Simulation summary

BiSb3O9 (space group P21/m), Ni on Sb's site, site 4f at 0.47 0.01 0.7 by r2SCAN with HSE06 band edges => transition level above valence band (+3/+2) 0.18 eV, transition level below conduction band (+3/+2) 3.50 eV, transition level above valence band (0/-1) 1.34 eV, transition level below conduction band (0/-1) 2.34 eV, transition level above valence band (-1/-2) 1.44 eV, transition level below conduction band (-1/-2) 2.24 eV
corundum-type In₂O₃ (space group R-3c), Al_In defect by r2SCAN with HSE06 band edges => transition level above valence band (+1/0) 0.87 eV, transition level below conduction band (+1/0) 1.87 eV
GaAl3Sb4 (space group P-43m), (100) surface, ending in half a plane of GaAl over 2 Sb, from the bulk band edges by DFT-HSE06 => electron affinity 3.81 eV
scheelite-type SrZnF₄, Li_Sr defect, in the growth that favours it most by r2SCAN with HSE06 band edges => formation energy with Fermi level in mid gap -0.21 eV
triclinic Sb₈Se₃S₉ (space group P-1), neutral V_S defect, site 2i at 0.48 0.81 0.21, S-rich by r2SCAN+rVV10 => defect formation energy 1.63 eV
orthorhombic AlTi₂O₅(100) surface (space group Cmcm), AlTi₂O₅ termination above AlTi₂O₅ by DFT-r2SCAN => work function 3.24 eV
γ-Y₂Si₂O₇, F_O defect, site 4e at 0.29 0.55 0.14, in the growth that favours it most by r2SCAN with HSE06 band edges (remark: further charges may be stable) => formation energy with Fermi level in mid gap 0.38 eV
orthorhombic Bi₂OS₂(010) surface (space group Cmc2₁), S termination above Bi, from the bulk band edges by DFT-r2SCAN => electron affinity 3.20 eV